SnSi<sub>3</sub>CGe<sub>3</sub> in Pmm2 / GGA-PBEsol (remark: doubtful: the gap is so narrow that the bands may be crossed or inverted) / calculated VBM–CBM gap 0.08 eV